Simulation summary

At the mBEEF level, hexagonal Sr3PtIn3Sn2 (space group #189) (-1% uniaxial strain along [0001]) shows a N(E) within ~0.2 eV of E_F of 0.368 states/eV per atom.
At the PBEsol+SOC level, tetragonal V7Sn (space group #139) shows a N(E) within ~0.2 eV of E_F of 1.307 states/eV per atom.
At the GGA-PBEsol level, rhombohedral RuCo3Ag (space group #160) (at 2 GPa) shows a N(E) within ~0.2 eV of E_F of 1.166 states/eV per atom, a DOS spin polarization near E_F of -34.16 % and a largest on-site spin moment of 1.680 Bohr magnetons.
At the r²SCAN level, hexagonal Hf4N2AsS (space group #187) shows a N(E) within ~0.2 eV of E_F of 0.356 states/eV per atom.
At the HSE12 level, hexagonal MgSiB4 (space group #191) (on the lattice of MgAlB4) shows a N(E) within ~0.2 eV of E_F of 0.111 states/eV per atom.
According to r²SCAN, CsCl-type AgLi (space group #221) (on the lattice of AgZn) has a N(E) within ~0.2 eV of E_F of 0.284 states/eV per atom and a Fermi-surface average of v_F of 10.61 10⁵ m/s.
According to SCAN, Ba3BiO (space group Pm-3m) (+1% biaxial strain in the (111) plane) has a N(E) within ~0.2 eV of E_F of 0.526 states/eV per atom.
At the TM level, orthorhombic CoAgInBi (space group #31) (-0.75% uniaxial strain along [100]) shows a N(E) within ~0.2 eV of E_F of 0.587 states/eV per atom.
According to r²SCAN, orthorhombic CaYCo2Ga (space group #44) has a N(E) within ~0.2 eV of E_F of 0.752 states/eV per atom, a Voigt–Reuss–Hill shear modulus of 34.77 GPa, an isotropic Young's modulus in the Voigt–Reuss–Hill (VRH) scheme of 91.87 GPa, a polycrystalline Poisson's ratio ν (Hill average) of 0.321, an aggregate compressional wave velocity V_P of 4.794 km/s and a polycrystalline shear wave velocity of 2.461 km/s.
At the GGA-PBEsol level, Na4Si3Ge (space group Pmm2) shows a N(E) within ~0.2 eV of E_F of 0.268 states/eV per atom.
At the HISS level, 3R-tantalum carbosulfide (space group #166) (+3% biaxial strain in the (0001) plane) shows a N(E) within ~0.2 eV of E_F of 0.228 states/eV per atom.
At the r2SCAN+SOC level, tetragonal Nb8Au (space group #139) (-1% biaxial strain in the (001) plane) shows a N(E) within ~0.2 eV of E_F of 0.849 states/eV per atom.
At the r²SCAN level, tetragonal Sc5Fe4Ga (space group #123) (remark: doubtful) shows a N(E) within ~0.2 eV of E_F of 1.066 states/eV per atom.
According to DFT-LDA, tetragonal Pd5Ag2Te (space group #107) (+2.4% uniaxial strain along [001], other dimensions held) has a N(E) within ~0.2 eV of E_F of 0.515 states/eV per atom.
At the HSE level, hexagonal ScPd6Ge2 (space group #189) (on the lattice of ScPd6Sn2) shows a N(E) within ~0.2 eV of E_F of 0.204 states/eV per atom.
According to SOGGA, orthorhombic Cu2GeO3 (space group #44) has a N(E) within ~0.2 eV of E_F of 0.145 states/eV per atom.